{"compound": "Ir1 Nb2 Si4 Zr1", "space_group": "Pm, No. 6", "method": "PBE", "density of electronic states g(E) within roughly 0.2 eV on either side of the Fermi level [states/eV per atom]": 0.561}
{"compound": "cupric oxide (CuO)", "space_group": "P4_2/mmc, No. 131", "system": "uniaxially strained by -2% along [100]", "method": "PBEsol", "density of electronic states g(E) within roughly 0.2 eV on either side of the Fermi level [states/eV per atom]": 0.547, "⟨vF⟩ [10⁵ m/s]": 3.010, "strain energy per atom [meV per atom]": 2.458, "σ (uniaxial, tension positive) [GPa]": -3.385}
{"compound": "Co2 Ni1 Ru1 Si8", "space_group": "C2/m, No. 12", "method": "PET-OMat-S (machine-learned potential)", "min. optical phonon freq. at Γ (imag. as negative) [cm^-1]": 90.42}
{"compound": "Cu1 Mg5 O6", "space_group": "C2/m, No. 12", "method": "MACE-MPA-0 (machine-learned potential)", "min. optical phonon freq. at Γ (imag. as negative) [cm^-1]": 126.2}